First-principles data

| compound | symmetry | functional | remark | formation energy [eV per atom] |
|---|---|---|---|---|
| Hf3Zr2SSe9 | P3m1 | r2SCAN+rVV10+SOC | - | -1.59 |
| KNaMgTe2 | I-4m2, #119 | r2SCAN | - | -1.11 |
| Ag2ZnSnSe3S | Cm | PET-MAD-S 1.6 (machine-learned potential) | - | -0.45 |
| KLiI2 | Cmcm, #63 | r2SCAN | - | -1.65 |
| GaB2NSb2 | P3m1 | HSE06 | doubtful: it includes the strain energy of another functional's geometry | 0.17 |
| In3Al2As2Bi3 | Imm2, #44 | r2SCAN+D3(BJ) | - | -0.11 |
| HfRuAl2 | F-43m | PET-OMAD-S (machine-learned potential) | - | -0.44 |
| AgGaSTe | Cc, #9 | BLYP | - | -0.42 |
| CdIn2SiP4 | I-42m, #121 | optB88-vdW | doubtful: it includes the strain energy of another functional's geometry | -0.21 |
| LaMnBiO6 | P312, #149 | r2SCAN | not the ground state | -2.12 |
| Sc3C2 | P-3m1 | PET-MAD-S 1.6 (machine-learned potential) | doubtful: it relaxed to a cell whose proportions differ from the given one's by over 8% | -0.63 |
| SrAlSi | Cmcm, #63 | PET-OMat-S (machine-learned potential) | - | -0.25 |
| Ru2ZnP | P4/mmm, #123 | SCAN | - | -0.28 |
| Hf2SeS3 | P-3m1, #164 | PET-OMat-S+D3(BJ) (machine-learned potential) | - | -1.61 |
| Ca2Au3 | P-3m1, #164 | PET-MAD-S 1.6 (machine-learned potential) | - | -0.64 |
| MgAgGaTe3 | Cm | HSE06 | doubtful: it includes the strain energy of another functional's geometry | -0.59 |
| HgCd4Se5 | R3m | PET-MAD-S 1.6 (machine-learned potential) | - | -0.66 |
| Ta3NbGa4 | Cm, #8 | PBEsol | - | -0.28 |
| InBiSb2O6 | Pc, #7 | SevenNet-l3i5 (machine-learned potential) | - | -1.31 |
| IrPt4Al5 | P4/m, #83 | TM | - | -0.88 |
| BaCaAu2Zn2 | P-3m1, #164 | r2SCAN | - | -0.62 |
| CdZn4Se4Te | Imm2 | PBEsol | - | -0.58 |
| cubic spinel CdV2O4 | - | r2SCAN | not the ground state | -2.23 |
| La2Ir2GeSi | P4mm, #99 | vdW-DF2 | doubtful: it includes the strain energy of another functional's geometry | -0.67 |